{"compound": "ZnO", "space_group": "F-43m", "system": "under biaxial strain of -4.5% in the (110) plane", "method": "GW (G0W0 from PBE)", "calculated lowest direct bandgap [eV]": 1.684, "lab value": "unstrained ZnO (zinc blende, F-43m): band gap = 3.27 eV"}
{"compound": "GdNb6PbSn4", "space_group": "R-3m", "method": "PBE+U", "E_form [eV atom⁻¹]": -0.25}